DFT (PBE) predicts that Sc6AlSnB2 (Fm-3m) has a bulk modulus B0 of 82 GPa.

DFT (r2SCAN) gives Be3Sc2O3(BO3)2 (R3) a bulk modulus B0 of 160 GPa.

DFT (r2SCAN) gives Ga3CuNi2Zr3 (P-62m, hexagonal) a bulk modulus B0 of 146 GPa.

DFT (r2SCAN) predicts that FeBeSi (I4mm) has a bulk modulus B0 of 217 GPa.

r²SCAN+rVV10 predicts that Au2NaKO4 (Amm2, orthorhombic) has a bulk modulus B0 of 68 GPa.

DFT (r2SCAN) predicts that GaZnLa (P63mc, hexagonal) has a bulk modulus B0 of 66 GPa.

DFT (PBE) predicts that Pt5Pd5Ni2Si6 (Amm2, orthorhombic) has a bulk modulus B0 of 191 GPa.

DFT (r2SCAN) predicts that In6Zn2Rh9Ba2 (R-3m, rhombohedral) (spin-paired calculation) has a bulk modulus B0 of 117 GPa.

DFT (r2SCAN) gives Sn2Ir2Th (P4/nmm, tetragonal) a bulk modulus B0 of 158 GPa.

r²SCAN+rVV10 predicts that PbC6ClF (P1, triclinic) has a bulk modulus B0 of 86 GPa.

r²SCAN+rVV10 gives InTl3Te3 (P-1, triclinic) a bulk modulus B0 of 21 GPa.

DFT (PBE) gives Sc2SnB2 (P-6m2) (no spin) a bulk modulus B0 of 115 GPa.